First-principles data

When a W atom (bonded to 5 Se at 2.49 to 2.54 Å and 1 W at 3.09 Å; 2.5 Å from the defect's centre; 3.1 Å into the monolayer WSe2 from the interface) at a Se vacancy (charge -1; spin moment 1 μB; 1.6 Å into the monolayer WSe2 from the interface) in a stack of a-HfO₂-coated WSe₂ monolayer is calculated with PBEsol ΔSCF on HSE06+D3(BJ) geometries (remark: atoms' shifts narrowly missed their lab check; one small model of the interface), the initial-state contribution to the W 4f core-level shift relative to the same atom without the defect is -0.62 eV and the screening part of the defect-induced W 4f core-level shift (same atom, with vs. without the defect) is -0.04 eV.